Computed values

1. CsSc₃In₃NO₂F₂₀ in P1̄: HSE calculated lowest direct bandgap 5.48 eV
2. CdI2-type nickel dioxide: HSE calculated lowest direct bandgap 2.75 eV
3. Sb14B19N19Te14S7 in P3: HSE calculated lowest direct bandgap 1.28 eV, calculated Eg^SOC 0.94 eV
4. RuAg₄O₅ in P1̄: HSE calculated lowest direct bandgap 1.36 eV, density 7.06 g cm⁻³
5. Zn2GaSbN4 in Pc: r2SCAN+rVV10 calculated lowest direct bandgap 1.11 eV
6. Na4B2O5 in C2/c: HSE calculated lowest direct bandgap 5.70 eV
7. HSi₂O₃F₃ in P3: HSE calculated lowest direct bandgap 8.50 eV
8. NiSn2O5 in Cc: r2SCAN+U+rVV10 calculated lowest direct bandgap 1.99 eV
9. Ba2Fe6O11 in P-6: r2SCAN+U calculated lowest direct bandgap 3.13 eV
10. FeBiO₄ in I4₁md: HSE calculated lowest direct bandgap 1.07 eV
11. YZr4O9 in P1: HSE calculated lowest direct bandgap 1.07 eV
12. BiNbReO6 in P21: HSE calculated lowest direct bandgap 2.32 eV, density 7.96 g cm⁻³, ΔE vs. competing phases 92 meV per atom
13. RuSi₂As₄ in Pbca, no spin: r2SCAN+rVV10 calculated lowest direct bandgap 1.25 eV
14. SnCoY₂O₆ in R3: r2SCAN+U+rVV10 calculated lowest direct bandgap 3.27 eV
15. orthorhombic perovskite sodium nickel fluoride: HSE calculated lowest direct bandgap 6.28 eV
16. HfAl₂CaO₆ in P2₁/m: r²SCAN calculated lowest direct bandgap 5.95 eV